{"compound": "Zr4NS", "space_group": "I41md", "method": "r²SCAN", "computed energy band gap [eV]": 0.00}
{"compound": "CaLa3Co2O8", "space_group": "Cm, monoclinic", "method": "r2SCAN+U", "energy above the convex hull [meV per atom]": 11, "density ρ [g/cm3]": 6.31}
{"compound": "K2GaCl4F", "space_group": "P4/mmm, tetragonal", "method": "r2SCAN+rVV10", "magnitude of the Ga quadrupole coupling constant [MHz]": 17.8, "highest Ga NQR frequency [MHz]": 8.92, "Vzz at the Cl nucleus [×10²¹ V/m²]": 12.2, "EFG asymmetry parameter η at the Cl site": 0.01, "magnitude of the Cl quadrupole coupling constant [MHz]": 24.1, "highest Cl NQR frequency [MHz]": 12.1}
{"compound": "Cs2RbCoH6", "space_group": "Fm-3m", "method": "r²SCAN", "r2SCAN gap without SOC [eV]": 2.32}
{"compound": "C6H8ClNO", "space_group": "P21/c", "method": "r2SCAN+rVV10", "me* (4° from [100]) [m0]": 11}
{"compound": "Ca3Ag2In9", "space_group": "Immm, orthorhombic", "method": "r²SCAN", "E_form [eV/atom]": -0.39}
{"compound": "sodium metastannate (Na2SnO3)", "space_group": "C2/c, monoclinic", "method": "r²SCAN", "pressure coefficient of the band gap dE_g/dP [meV/GPa]": 63.8, "computed dE_g/d ln V [eV]": -5.85, "computed change in the smallest direct energy gap per unit volumetric strain [eV]": -5.46, "bulk modulus (K) [GPa]": 91.8}
{"compound": "Eu2Te4O11", "space_group": "C2/c, monoclinic", "method": "r²SCAN", "DOS effective mass md* of the conduction band [m0]": 21, "Nc at 300 K [cm^-3]": 2.5e+21, "energy separation to the next conduction band of the same spin [eV]": 0.00, "ΔE from CBM to opposite-spin CBM [eV]": 3.44, "mh [m0]": 3.8, "hole DOS effective mass [m0]": 2.3}
{"compound": "SrAu2Zn6", "space_group": "P4/mmm, tetragonal", "method": "r²SCAN", "plasma frequency [eV]": 6.93, "r.m.s. Fermi speed [×10⁵ m/s]": 11.1, "product of electrical resistivity ρ and carrier mean free path λ [×10⁻¹⁶ Ω m²]": 11.9, "minimum plasma frequency [eV]": 5.33, "maximum plasma frequency [eV]": 7.60, "resistivity × MFP along the best axis [×10⁻¹⁶ Ω m²]": 9.80}
{"compound": "Li2CuHgCl6", "space_group": "P1, triclinic", "method": "r2SCAN shifted to the HSE06 gap", "n∞": 1.86, "ε_inf": 3.46, "index of refraction n for 589 nm light": 1.93, "zero-frequency electronic birefringence Δn(0)": 0.157, "589 nm birefringence": 0.198, "Abbe number (νd)": 12}
{"compound": "Ru2FeGa", "space_group": "Fm-3m, cubic", "method": "r²SCAN", "wavelength of the reflectance dip [nm]": 530, "dip reflectivity R_dip [%]": 57}
{"compound": "ordered Cs1.5K0.5MnBr4", "space_group": "P-3m1, trigonal", "method": "r2SCAN+U+rVV10 shifted to the HSE06 gap", "n⊥c (λ = 589 nm)": 1.70, "refractive index for 589 nm light polarised parallel to the c-axis": 1.74}
{"compound": "ScHf3Pd4", "space_group": "Pm, monoclinic", "method": "r²SCAN", "incompressibility [GPa]": 143}
{"compound": "alpha-Bi2O2(SeO3)", "method": "r2SCAN+rVV10", "Vzz at the Se nucleus [×10²¹ V/m²]": -34.5, "EFG asymmetry parameter η at the Se site": 0.07}
{"compound": "BaSr2S3", "space_group": "Immm, orthorhombic", "method": "r2SCAN+rVV10", "Sr–S nearest-neighbor distance [Å]": 2.99, "Ba–S nearest-neighbor distance [Å]": 3.08}
{"compound": "GaMo3S6", "space_group": "Imm2, orthorhombic", "method": "r²SCAN", "⟨V_Bader⟩(Ga) [Å^3]": 12.6, "⟨V_Bader⟩(Mo) [Å^3]": 13.0, "⟨V_Bader⟩(S) [Å^3]": 21.5}
{"compound": "La2GaBi4", "space_group": "P-4m2, tetragonal", "method": "r2SCAN+rVV10", "avg. Im ε_inter for λ from 800 to 2500 nm": 20}
{"compound": "LaMg3In4", "space_group": "P4/mmm", "method": "r²SCAN", "unscreened intraband plasma energy [eV]": 4.75, "minimum unscreened ħω_p over polarizations [eV]": 4.65, "lowest plasmon energy [eV]": 11.61, "LSPR quality factor −ε′/ε″ (λ = 633 nm)": 0.97, "solar absorptance at zero transmittance [%]": 24, "VLT (10 nm film) [%]": 20}
{"compound": "Tl2SrUSe4", "space_group": "P2/m, monoclinic", "method": "r2SCAN+rVV10", "U–Se nearest-neighbor distance [Å]": 2.80, "Sr–Se nearest-neighbor distance [Å]": 3.06, "Tl–Se nearest-neighbor distance [Å]": 3.22}
{"compound": "spinel cadmium chromium selenide", "method": "r2SCAN+SOC", "m_orb(Cr) for M ∥ a [Bohr magnetons]": -0.005, "m_orb(Se) for M ∥ a [Bohr magnetons]": 0.003}
{"compound": "K5CuO2Se", "space_group": "P4/mmm, tetragonal", "method": "r2SCAN+rVV10", "computed smallest direct gap [eV]": 1.46}
{"compound": "Mg31ZnO32", "space_group": "Pm-3m, cubic", "method": "r²SCAN", "stiffness coefficient c11 [GPa]": 308, "stiffness coefficient c12 [GPa]": 97.3, "stiffness coefficient c44 [GPa]": 154}
{"compound": "indium oxybromide (InOBr)", "space_group": "Pmmn, orthorhombic", "method": "r2SCAN+rVV10", "electron effective mass along [100] [m0]": 0.25, "electron m* (∥ c) [m0]": 0.31, "electron mass parallel to the b-axis [m0]": 0.31}
{"compound": "KNiP3O9", "space_group": "R3, rhombohedral", "method": "r2SCAN+U", "DOS effective mass md* of the conduction band [m0]": 17, "Nc at 300 K [cm^-3]": 1.7e+21, "energy separation to the next conduction band of the same spin [eV]": 0.00, "ΔE from CBM to opposite-spin CBM [eV]": 0.68, "mh [m0]": 11, "hole DOS effective mass [m0]": 14}